Computed values

Formula; Space group; System; Theory; Remark; Energy of formation [eV]
ZnK4As2; R-3m, No. 166; neutral Li in an interstitial position, 28-atom cell, from the pure elements; PW91; doubtful: it includes the strain energy of another functional's geometry; 0.66
Ti2SrBaO6; I4mm, No. 107; neutral Ti vacancy, 30-atom cell, from the pure elements; SevenNet-0 (machine-learned potential); -; 14.04
SnCdNa2; P63/mmc, No. 194; neutral Na vacancy, 32-atom cell, from the pure elements; GGA-PBEsol; doubtful; 0.55
TiS2; I41/amd; neutral Ti vacancy, 24-atom cell, S-rich; GGA-PBEsol; -; 3.28
Al3SbP2; Cc, No. 9; neutral Sb vacancy, 36-atom cell, from the pure elements; r²SCAN; -; 3.69
Ga2InSc3N6; Cm, No. 8; neutral Sc vacancy (site 2 of 3), 24-atom cell, from the pure elements; r²SCAN+rVV10; -; 9.31
NbZrN2; P-6m2, No. 187; neutral Zr vacancy, 36-atom cell, from the pure elements; r²SCAN; -; 1.78
In3As2Sb; P3m1; neutral In-on-As antisite (site 1 of 2), 24-atom cell, from the pure elements; PBE+D3; doubtful: it includes the strain energy of another functional's geometry; 1.62